DFT results

self-consistent phonons (a learned potential corrected by r2SCAN+U, on DFT's structure as the potential relaxed it when warm) gives CsFeO2 in I-42d, no. 122 (temperature: 300) a SCPH static frequency of the lowest-lying superlattice phonon at 300 K (ML potential corrected to the r2SCAN+U level) of -25 cm-1, a SCPH static frequency of the lowest cell-doubling mode at 300 K with a machine-learned potential corrected to r2SCAN+U of -24 cm-1, a lowest zone-center optical mode's static frequency at 300 K from SCPH with an MLIP corrected to r2SCAN+U of 27 cm-1, a static frequency of the softest zone-centre optic mode, when that mode is polar, from SCPH at 300 K using an r2SCAN+U-corrected interatomic potential of 27 cm-1, an anharmonicity score at 300 K from SCPH using a potential corrected to the r2SCAN+U level of 0.31 and a degree of anharmonicity σ at 300 K excluding zero-point motion (SCPH, potential corrected to r2SCAN+U) of 0.33.
self-consistent phonons (a learned potential corrected by r2SCAN+U, on DFT's structure as the potential relaxed it when warm) gives Mn3FeO4 in C2/m, no. 12 (temperature: 300) a SCPH static frequency of the lowest-lying superlattice phonon at 300 K (ML potential corrected to the r2SCAN+U level) of 59 cm-1, a SCPH static frequency of the lowest cell-doubling mode at 300 K with a machine-learned potential corrected to r2SCAN+U of 80 cm-1, a lowest zone-center optical mode's static frequency at 300 K from SCPH with an MLIP corrected to r2SCAN+U of 119 cm-1, a static frequency of the softest zone-centre optic mode, when that mode is polar, from SCPH at 300 K using an r2SCAN+U-corrected interatomic potential of 119 cm-1, an anharmonicity score at 300 K from SCPH using a potential corrected to the r2SCAN+U level of 0.30 and a mean atomic volume at 300 K by SCPH using a machine-learned potential corrected to r2SCAN+U of 10.94 Å3/atom.